## TiRhAs (P-62m), (10-10) surface, 16.7 Å film
hybrid DFT (HSE06) results
remark: doubtful: it includes the strain energy of another functional's geometry
surface energy: 2.07 J/m²

## NiCuTe (F4̄3m, No. 216), (110) facet, 10.2 Å film
DFT (r2SCAN) results
remark: doubtful: it includes the strain energy of another functional's geometry
surface energy: 0.75 J/m²

## TiMoN (I4₁md, No. 109), (110) facet, 5.9 Å film
SevenNet-0 (machine-learned potential) results
surface energy: 2.12 J/m²

## BaAu2SnS4 (I222), (010) surface, 3.8 Å film
r²SCAN+SOC results
remark: doubtful: it includes the strain energy of another functional's geometry
surface energy: 0.20 J/m²

## Ti₂MoCu (P4/mmm, No. 123), (110) facet, 4.5 Å film
DFT (PBEsol) results
surface energy: 2.17 J/m²

## CaLaPd₄Ga₂ (P6̄m2, No. 187), (112̄0) facet, 10.9 Å film
hybrid DFT (HSE06) results
remark: doubtful: it includes the strain energy of another functional's geometry
surface energy: 1.06 J/m²

## SrScAs (P4/nmm, No. 129), (101) facet, 11.6 Å film
DFT (r2SCAN) results
surface energy: 0.74 J/m²

## Sr2FeTaO6 (P21/c), (010) surface, 5.6 Å film
r²SCAN+rVV10 results
remark: not the ground state; doubtful: it includes the strain energy of another functional's geometry
surface energy: 1.31 J/m²

## Y₆PSe₃S₂ (C2/m, No. 12), (010) facet, 11.8 Å film
DFT (r2SCAN) results
surface energy: 1.02 J/m²

## Na₂Cu₂ZrS₄ (C2/m, No. 12), (001) facet, 6.5 Å film
hybrid DFT (HSE06) results
surface energy: 0.30 J/m²

## IrPtSi (F4̄3m, No. 216), (110) facet, 6.0 Å film
DFT (r2SCAN) results
surface energy: 2.24 J/m²

## InGaAl₂O₆ (C2/c, No. 15), (001) facet, 10.4 Å film
DFT (PBEsol) results
surface energy: 1.10 J/m²

## Zr₂ZnAl (I4/mmm, No. 139), (100) facet, 10.7 Å film
hybrid DFT (HSE06) results
remark: doubtful: it includes the strain energy of another functional's geometry
surface energy: 1.69 J/m²

## Sr₄SnP (P4/mmm, No. 123), (101) facet, 17.4 Å film
DFT (PBEsol) results
surface energy: 0.44 J/m²

## MgCdHgS₃ (Imm2, No. 44), (010) facet, 10.3 Å film
PET-OMat-S (machine-learned potential) results
surface energy: 0.36 J/m²

## Rh₄Ni₅ (I4/mmm, No. 139), (100) facet, 7.7 Å film
DFT (r2SCAN) results
surface energy: 2.47 J/m²

## AlB₂N₂P (I4̄m2, No. 119), (100) facet, 4.5 Å film
DFT (PBEsol) results
surface energy: 1.81 J/m²

## Ag₄Al (I4/m, No. 87), (110) facet, 9.0 Å film
EAM (force field) results
surface energy: 1.13 J/m²

## Zr₃TiMo₂N₆ (C2/m, No. 12), (100) facet, 15.5 Å film
DFT (r2SCAN) results
surface energy: 2.01 J/m²

## WPt4Cu3 (I4/mmm), (100) surface, 7.8 Å film
BEEF-vdW results
remark: doubtful: it includes the strain energy of another functional's geometry
surface energy: 1.95 J/m²

## Ruddlesden-Popper Rb₃Cd₂Cl₇, (100) facet, 7.8 Å film
DFT (LDA) results
surface energy: 0.26 J/m²

## Pd₄Au (Immm, No. 71), (001) facet, 13.9 Å film
optPBE-vdW results
remark: doubtful: it includes the strain energy of another functional's geometry
surface energy: 1.78 J/m²

## U₂Pt₂In (P4₂/mnm, No. 136), (100) facet, 14.8 Å film
GAM results
remark: doubtful: it includes the strain energy of another functional's geometry
surface energy: 1.58 J/m²

## RhPt (I41/amd), (110) surface, 9.5 Å film
hybrid DFT (HSE06) results
remark: doubtful: it includes the strain energy of another functional's geometry
surface energy: 2.29 J/m²

## MoCu (P4/mmm, No. 123), (110) facet, 9.0 Å film
hybrid DFT (HSE06) results
remark: doubtful: it includes the strain energy of another functional's geometry
surface energy: 2.45 J/m²

## ZrAu (P4/mmm, No. 123), (101) facet, 9.8 Å film
hybrid DFT (HSE06) results
remark: doubtful: it includes the strain energy of another functional's geometry
surface energy: 1.53 J/m²

## MgCd3S3Se (Cm), (010) surface, 6.2 Å film
DFT (PBEsol) results
surface energy: 0.48 J/m²

## CdHg₂Zn₂Se₅ (Imm2, No. 44), (010) facet, 8.3 Å film
DFT (LDA) results
remark: doubtful: it includes the strain energy of another functional's geometry
surface energy: 0.38 J/m²

## Zr₃TaSi₂ (Fmm2, No. 42), (110) facet, 9.0 Å film
DFT (PBEsol) results
surface energy: 2.40 J/m²

## IrAu₈ (I4/mmm, No. 139), (110) facet, 6.1 Å film
r²SCAN+SOC results
remark: doubtful: it includes the strain energy of another functional's geometry
surface energy: 1.16 J/m²

## ScAuIn (P6̄m2, No. 187), (112̄0) facet, 7.0 Å film
r²SCAN+SOC results
remark: doubtful: it includes the strain energy of another functional's geometry
surface energy: 1.26 J/m²

## Zr₃NbGa₂C₂ (P3m1, No. 156), (112̄0) facet, 4.9 Å film
r²SCAN+D3(BJ)+SOC results
remark: doubtful: it includes the strain energy of another functional's geometry
surface energy: 2.40 J/m²